Simulation summary

crystal & space group & system & method & remark & result \\
\hline
c-Si & - & Fe interstitial & r2SCAN & - & nearest-neighbor Fe-Si distance (charge state +1) 2.39 angstrom \\
α-cristobalite SiO$_2$(101) terminated by 4.9 non-geminal single silanol groups per nm² & - & reaction OH* + aniline → NHPh* + H2O (surface group's replacement), periodic surface cell, 1.63 nm² & r2SCAN+rVV10 & not checked against measurements & activation barrier from the adsorbed state 1.78 eV; apparent activation energy (TS relative to the separated reactants) 0.97 eV; E$_a$,rev (from adsorbed products) 0.99 eV; energetic span of the reaction path, desorption included (largest rise from any state to a later one) 1.78 eV \\
3C-SiC & F-43m, cubic & F interstitial, net charge +1 e & HSE06 & from a small supercell, whose images affect the defect strongly; rough, as an atom is too loosely held to be harmonic & radial force constant of the shortest F–C pair 12.2 eV/Å²; radial force constant of the shortest F–Si pair 17.9 eV/Å²; bond-stretching force constant between fluorine and its 2nd closest carbon atom 7.2 eV/Å²; F–Si stretching force constant for the 2nd to 3rd nearest Si atoms 3.4 eV/Å² \\
ScCl$_2$ on Al/Sc-terminated Al$_3$Sc(111) & - & - & RPBE//rev-vdW-DF2 & the same calculation in rev-vdW-DF2 missed its lab check & formation energy relative to Sc(s), HCl(g) and H$_2$(g) -4.21 eV \\
monoclinic β-Ga$_2$O$_3$ (C2/m) with 8.33% of the Ga atoms replaced by Sn (3.2×10²¹ cm⁻³) & - & ordered array of neutral impurities, 6 nearest-neighbor O, pure host's r2SCAN lattice, local symmetry C$_s$, spin-orbit coupling neglected & r2SCAN & not checked against measurements & carrier group velocity at the Fermi surface divided by that of the pristine host band, corrected for the array's zone folding 0.97; spectral weight of the unfolded band at the Fermi surface 89 %; Sn-derived fraction of the band at the Fermi level E$_F$ 13 %; fraction of the band on the replaced host atom prior to doping, at the Fermi surface 4.0 % \\
Cl at an interstitial site in amorphous In-Zn oxide (In:Zn = 1:3 at. ratio) & - & at a site where it rests at charge -1 as a chloride ion, with Cl bonded to Zn at 2.26 Å, Zn at 2.62 Å, Zn at 2.79 Å, In at 2.83 Å, Fermi level at the conduction band minimum, against ½Cl2 & DD-PBE0 & a learned potential made the glass; not checked against measurements; one site in one model; includes a lasting rearrangement of the glass & energy of formation for charge state -1 -0.41 eV \\
Ir & Fm-3m, cubic & neutral single vacancy & RPBE on r2SCAN geometries & not checked against measurements & formation energy E$_f$ 1.48 eV \\
coherent epitaxial film of Al$_{0.25}$Ga$_{0.75}$N on the (0001) surface of GaN & - & N atom (bonded to 1 Al at 1.91 Å and 3 Ga at 1.95 Å; 5.1 Å from the defect's centre; 4.2 Å into the Al0.25Ga0.75N from the interface at the N face (000-1) of GaN) at an N vacancy (charge +1; 0.9 Å into the GaN from the interface at the N face (000-1) of GaN) in a stack & r2SCAN ΔSCF on HSE06 geometries & atoms' shifts narrowly missed their lab check; one small model of the interface; the alloy is an ordered stand-in & N 1s core-level shift (CLS) referenced to the same atom in the defect-free cell 0.36 eV \\